Within r2SCAN+rVV10, the previously adsorbate-free (111) face of Cu2O loaded with 0.8 HCl per square nanometer (1.24 nm² surface cell) (remark: a rebuilt layer, which a real surface needn't reach; from a provisional projection; its electronic state is in doubt) is found to have a mean ICOHP of the intact back bonds to Cu, O before the modification (lifted surface Cu bonded to 1 Cl of the added atoms) of -2.32 eV and a mean ICOHP of the intact back bonds to Cu, O after the modification (lifted surface Cu bonded to 1 Cl of the added atoms) of -1.59 eV.